polar orthorhombic (Pca21) Hf$_{0.5}$Zr$_{0.5}$O$_{2}$ with Be on 3.12% of the cation sites and compensating vacancies on 1.56% of the O sites, (111) film at 0% biaxial strain, one quasi-random Zr16Hf15BeO63 cell by r²SCAN+rVV10 → effective coordination number of Be 3.0, mean bond length of Be 1.565 Å, effective coordination number of Hf 6.7, mean bond length of Hf 2.128 Å, effective coordination number of Zr 6.6, mean bond length of Zr 2.142 Å